Calculated properties

compound & symmetry & case & method & remark & result \\
\hline
Al$_3$Zr (zirconium trialuminide) & I4/mmm, no. 139 & jump of one matrix aluminum atom into an adjacent vacant aluminum site, Al(4d) → Al(4e), d = 2.93 Å, Δr = (-0.5, 0, 0.12) in fractional coordinates, D0_23 & RPBE & not checked against measurements & migration barrier 1.01 eV; reverse barrier height E$_b$(reverse) 0.53 eV \\
Al$_3$Ir & P6$_3$/mmc, no. 194 & jump of one matrix aluminum atom into an adjacent vacant aluminum site, migration path within the Al 4f sublattice, length 2.64 Å, fractional vector [0, 0, 0.34] & r²SCAN & not checked against measurements; the lattice has imaginary phonons in one or more functionals; sensitive to the k-points & migration barrier 0.68 eV \\
Al$_3$Cu$_2$ & P-3m1, no. 164 & jump of one matrix copper atom into an adjacent vacant copper site, jump vector (1, 1, 0) in fractional coordinates, jump length 4.1 Å & GGA-PBEsol & not checked against measurements; the jump passes through an intermediate minimum & migration barrier 1.81 eV \\
Ag (silver) & Fm-3m, no. 225 & hop of a single In impurity into an adjacent Ag vacancy, jump vector (0, 0.5, 0.5) in fractional coordinates, jump length 2.9 Å & r²SCAN & not checked against measurements & migration barrier 0.42 eV \\
Ta (tantalum) & Im-3m, no. 229 & hop of a single Si impurity into an adjacent Ta vacancy, jump vector (0.5, 0.5, 0.5) in fractional coordinates, jump length 2.86 Å & GGA-PBEsol & not checked against measurements & migration barrier 0.49 eV \\
ZrSi$_2$ (zirconium disilicide) & Cmcm, no. 63 & jump of one matrix zirconium atom into an adjacent vacant zirconium site, jump vector (0, 0, -1) in fractional coordinates, jump length 3.67 Å & GGA-PBEsol & not checked against measurements & migration barrier 5.41 eV \\
Al (aluminum) & Fm-3m, no. 225 & hop of a single Ga impurity into an adjacent Al vacancy, jump vector (0, 0.5, 0.5) in fractional coordinates, jump length 2.83 Å & r²SCAN & not checked against measurements & migration barrier 0.43 eV \\
RhSi (rhodium silicide) & Pnma, no. 62 & jump of one matrix rhodium atom into an adjacent vacant rhodium site, jump vector (0, -0.5, 0.4) in fractional coordinates, jump length 3.01 Å & GGA-PBEsol & not checked against measurements & migration barrier 3.28 eV \\
Rh$_2$Si & Pnma, no. 62 & jump of one matrix rhodium atom into an adjacent vacant rhodium site, 2.81 Å hop, Δr = (0.32, -0.5, 0.14) in fractional coordinates, from the Rh 4c site (NN Si, 2.39 Å) to a symmetry-equivalent site & RPBE & not checked against measurements & migration barrier 1.79 eV \\
LiAl (lithium aluminide) & Fd-3m, no. 227 & jump of one matrix aluminum atom into an adjacent vacant aluminum site, jump vector (-0.25, 0.25, 0.25) in fractional coordinates, jump length 2.75 Å & RPBE & not checked against measurements & migration barrier 0.82 eV \\
HfSi & Pnma & jump of one host Si atom into a neighboring Si vacancy, 2.45 Å jump with fractional vector -0.09, 0.5, 0.28 & r²SCAN & not checked against measurements & migration barrier 0.96 eV \\
IrSi & Pnma & jump of one host Si atom into a neighboring Si vacancy, 3.62 Å jump with fractional vector -0.5, 0, 0.37 & r²SCAN & not checked against measurements; the crystal distorts easily, so it may depend on the cell; may depend on the cell's size & migration barrier 2.34 eV \\
Al$_2$Ti & Cmmm, no. 65 & jump of one matrix titanium atom into an adjacent vacant titanium site, migration vector (0.5, 0.19, 0) in lattice coordinates, length 2.99 Å, a < b setting & GGA-PBEsol & not checked against measurements; not relaxed in its magnetic state & migration barrier 2.40 eV \\
Mo$_3$Si (trimolybdenum silicide) & Pm-3n, no. 223 & jump of one matrix molybdenum atom into an adjacent vacant molybdenum site, jump vector (0, 0, 0.5) in fractional coordinates, jump length 2.44 Å & GGA-PBEsol & not checked against measurements & migration barrier 1.37 eV \\
Al$_3$Nb (niobium trialuminide) & I4/mmm, no. 139 & jump of one matrix aluminum atom into an adjacent vacant aluminum site, migration path within the Al 4d sublattice of the D022 lattice, length 2.71 Å, fractional vector [-0.5, 0.5, 0] & RPBE & not checked against measurements & migration barrier 0.48 eV \\
HfSi$_2$ (hafnium disilicide) & Cmcm, no. 63 & jump of one matrix silicon atom into an adjacent vacant silicon site, jump distance 3.41 Å, (Δx, Δy, Δz) = (-0.5, 0.2, 0) fractional, start: Si on 4c, d$_{NN}$(Si-Si) = 2.58 Å, end: Si on 4c, d$_{NN}$(Si-Si) = 2.39 Å & r²SCAN & not checked against measurements & migration barrier 1.76 eV; reverse barrier height E$_b$(reverse) 1.07 eV \\